Computed values

| crystal | functional | remark | result | experimental value |
|---|---|---|---|---|
| YScO₃(001) (Pnma)/ZnSe(110) (F-43m) interface | r2SCAN+rVV10 with HSE06 band edges | - | valence-band edge of the film above that of the substrate -1.38 eV; conduction-band edge of the film above that of the substrate 2.58 eV | - |
| InNbO₄(110) (P2/c)/InF₃(10-14) (R-3c) interface | r2SCAN+rVV10 with HSE06 band edges | - | valence-band edge of the film above that of the substrate 1.42 eV; conduction-band edge of the film above that of the substrate -0.15 eV | - |
| R-3m RbNdSe2(10-14) on P63/mmc MoTe2(0001) | r2SCAN+rVV10 with HSE06 band edges | 4f levels left out | valence-band edge of the film above that of the substrate -0.01 eV; conduction-band edge of the film above that of the substrate 1.29 eV | - |
| Li₂CN₂(100) (I4/mmm)/SnO₂(110) (P4₂/mnm) interface | r2SCAN+rVV10 with HSE06 band edges | - | valence-band edge of the film above that of the substrate 1.88 eV; conduction-band edge of the film above that of the substrate 3.95 eV | - |
| Sr₃Ti₂O₇(001) (I4/mmm)/BaTe(100) (Fm-3m) interface | r2SCAN+rVV10 with HSE06 band edges | - | valence-band edge of the film above that of the substrate -1.19 eV; conduction-band edge of the film above that of the substrate 0.21 eV | - |
| GeSb₂Te₄(0001) (R-3m)/Ag₂ZnSnS₄(110) (I-42m) interface | r2SCAN+rVV10 with HSE06 band edges | - | valence-band edge of the film above that of the substrate 1.02 eV | - |
| F-43m InAs(110) on I-42d CuInSe2(110) | r2SCAN+rVV10 with dielectric-dependent hybrid r2SCAN band edges | - | valence-band edge of the film above that of the substrate 0.28 eV | - |
| TmN(100) (Fm-3m)/HgCdTe₂(001) (P-4m2) [zincblende (100)] interface | r2SCAN+rVV10 with HSE06 band edges | 4f levels left out | valence-band edge of the film above that of the substrate 0.59 eV; conduction-band edge of the film above that of the substrate 1.10 eV | - |
| SiGe(110) (F-43m)/Ga₂AsP(112) (P-4m2) [zincblende (110)] interface, lattice match 2 | r2SCAN+rVV10 | not checked against measurements | valence-band edge of the film above that of the substrate 0.48 eV; conduction-band edge of the film above that of the substrate -0.23 eV | - |
| AgIn₅Se₈(001) (P-42m)/ZnTe(100) (F-43m) interface | r2SCAN+rVV10 with HSE06 band edges | - | valence-band edge of the film above that of the substrate -1.42 eV; conduction-band edge of the film above that of the substrate -2.27 eV | - |
| ZnIn₂Te₄(100) (I-4)/AlInAs₂(100) (P-4m2) [zincblende (110)] interface | r2SCAN+rVV10 with HSE06 band edges | - | valence-band edge of the film above that of the substrate 0.29 eV; conduction-band edge of the film above that of the substrate 0.33 eV | - |
| MgB₇(010) (Imma)/AgBr(100) (Fm-3m) interface | r2SCAN+rVV10 with HSE06 band edges | - | valence-band edge of the film above that of the substrate 0.26 eV; conduction-band edge of the film above that of the substrate 0.47 eV | - |
| Ga₂AsP(112) (P-4m2) [zincblende (110)]/InGaSb₂(100) (P-4m2) [zincblende (110)] interface | r2SCAN+rVV10 with HSE06 band edges | - | valence-band edge of the film above that of the substrate -0.59 eV; conduction-band edge of the film above that of the substrate 1.06 eV | - |
| I-42d CuAlTe2(110) on I-42d CuGaTe2(110) | DFT-HSE06 | - | valence-band edge of the film above that of the substrate -0.24 eV | - |
| Nd₂O₃(0001) (P-3m1)/GaAs(111)B (F-43m) interface | r2SCAN+rVV10 with HSE06 band edges | 4f levels left out | valence-band edge of the film above that of the substrate -2.21 eV; conduction-band edge of the film above that of the substrate 1.76 eV | - |
| ZrO₂(100) (Pca2₁)/AlN(10-10) (P6₃mc) interface | r2SCAN+rVV10 with HSE06 band edges | - | valence-band edge of the film above that of the substrate -1.50 eV; conduction-band edge of the film above that of the substrate -1.65 eV | - |
| InP(110) (F-43m)/AgInS₂(110) (I-42d) interface, lattice match 2 | r2SCAN+rVV10 | not checked against measurements | valence-band edge of the film above that of the substrate 0.22 eV; conduction-band edge of the film above that of the substrate 0.48 eV | - |
| GdGaO₃(001) (Pnma)/PrN(100) (Fm-3m) interface | r2SCAN+rVV10 with HSE06 band edges | 4f levels left out | valence-band edge of the film above that of the substrate -3.34 eV; conduction-band edge of the film above that of the substrate 2.07 eV | - |
| Ge(110) (Fd-3m)/GaAs(110) (F-43m) interface | r2SCAN+rVV10 with dielectric-dependent hybrid r2SCAN band edges | - | valence-band edge of the film above that of the substrate 0.63 eV | the interface of Ge with GaAs: valence band offset 0.49 eV (in size, average over several faces, amorphous and crystalline Ge, photoemission) |
| AlGaAs₂(100) (P-4m2) [zincblende (110)]/AlInP₂(112) (P-4m2) [zincblende (110)] interface, lattice match 3 | r2SCAN+rVV10 | not checked against measurements | valence-band edge of the film above that of the substrate 0.37 eV; conduction-band edge of the film above that of the substrate -0.06 eV | - |
| Ga₄GeO₈(001) (C2/m)/AgAlTe₂(110) (I-42d) interface | r2SCAN+rVV10 with HSE06 band edges | - | valence-band edge of the film above that of the substrate -3.08 eV; conduction-band edge of the film above that of the substrate -0.79 eV | - |
| GaN(110) (F-43m)/BaTiO₃(11-20) (R3m) interface | r2SCAN+rVV10 with HSE06 band edges | - | valence-band edge of the film above that of the substrate 1.75 eV; conduction-band edge of the film above that of the substrate 1.08 eV | - |
| I-42d CuGaSe2(101) on P63/mmc InGaO3(11-20) | r2SCAN+rVV10 with HSE06 band edges | - | valence-band edge of the film above that of the substrate 2.59 eV; conduction-band edge of the film above that of the substrate 0.66 eV | - |
| MgO(100) (Fm-3m)/PbS(100) (Fm-3m) interface | r2SCAN+rVV10 with HSE06 band edges | - | valence-band edge of the film above that of the substrate -1.81 eV | - |
| Ca₃WO₆(001) (P2₁/c)/SrBi₂Ta₂O₉(100) (Cmc2₁) interface | r2SCAN+rVV10 with HSE06 band edges | - | valence-band edge of the film above that of the substrate -0.15 eV; conduction-band edge of the film above that of the substrate 0.73 eV | - |
| BeO(11-20) (P6₃mc)/CaBr₂(110) (Pnnm) interface | r2SCAN+rVV10 with HSE06 band edges | - | valence-band edge of the film above that of the substrate -0.46 eV; conduction-band edge of the film above that of the substrate 3.25 eV | - |
| ZnV₂O₆(001) (C2/m)/SrMg₂Bi₂(0001) (P-3m1) interface | r2SCAN+rVV10 with HSE06 band edges | - | valence-band edge of the film above that of the substrate -3.53 eV; conduction-band edge of the film above that of the substrate -0.52 eV | - |
| Bi₁₂SiO₂₀(100) (I23)/GaN(100) (F-43m) interface | r2SCAN+rVV10 with HSE06 band edges | - | valence-band edge of the film above that of the substrate -0.17 eV | - |
| Cu₂SiS₃(010) (Cc)/BaZrO₃(110) (Pm-3m) interface | r2SCAN+rVV10 with HSE06 band edges | - | valence-band edge of the film above that of the substrate 2.90 eV; conduction-band edge of the film above that of the substrate 0.72 eV | - |
| I-42d MgGeAs2(100) on Fm-3m ZrO2(111) | r2SCAN+rVV10 with HSE06 band edges | - | valence-band edge of the film above that of the substrate 3.13 eV; conduction-band edge of the film above that of the substrate -0.35 eV | - |
| BiS₂(10-1) (C2/m)/MgSiAs₂(001) (I-42d) interface | r2SCAN+rVV10 with HSE06 band edges | - | valence-band edge of the film above that of the substrate -0.42 eV | - |
| MgGeAs₂(110) (I-42d)/AgGaSe₂(110) (I-42d) interface | DFT-HSE06 | not checked against measurements | valence-band edge of the film above that of the substrate 0.38 eV; conduction-band edge of the film above that of the substrate 0.51 eV | - |